First-principles data

According to r2SCAN on r2SCAN+rVV10 geometries, a surface Al atom (bonded to 8 Al, and to O of the adsorbate; level with the adsorbate-free surface's top heavy atom; one of 2 alike) beside the adsorbed product of the step OMe* → O* + CH3* (earlier: OMe is adsorbed alone) on pristine aluminum (111) substrate (surface coverage 0.91 nm⁻²) (remark: the product may have lower forms) has a Bader charge of Al (ground state) of 0.70 e and a Bader charge of Al (with the core hole, counting its charge) of -0.51 e.

According to r2SCAN on r2SCAN+rVV10 geometries, a surface Al atom (bonded to 3 O and Cl, and to O of the adsorbate; 1.8 Å below the adsorbate-free surface's top heavy atom) beside the adsorbed product of the step O-H* + AlMe2(OiPr) → O-AlMe(OiPr)* + CH4 on chlorinated α-Al2O3 (0001), terminal Cl at 5.1 nm⁻², bridging OH at 5.1 nm⁻² (surface coverage 0.73 nm⁻²) (remark: the product may have lower forms) has a Bader charge of Al (ground state) of 2.48 e and a Bader charge of Al (with the core hole, counting its charge) of 2.84 e.

At the r²SCAN level, Pd2Al3 intermetallic in P-3m1 (D5₁₃ (Ni2Al3 prototype)) shows a Bader charge of Al (on the site beside 6 Pd and 6 Al) of 1.80 e and a Bader charge of Al (on the site beside 5 Pd and 6 Al) of 1.72 e.

At the r2SCAN on r2SCAN+rVV10 geometries level, a surface Al atom (bonded to H and 3 N; 0.1 Å above the adsorbate-free surface's top heavy atom) beside reacted SiH3(NMe2) (split into C2H8NSi (on Al and N) and H (on Al)) on clean AlN(10-10) (surface coverage 1.08 nm⁻²) (remark: other products may be lower) shows a Bader charge of Al (ground state) of 2.36 e and a Bader charge of Al (with the core hole, counting its charge) of 2.54 e.